DFT results

- Nb2Co2Ga [P4/mbm]: DFT-r2SCAN cell volume per atom 14.2 Å³ per atom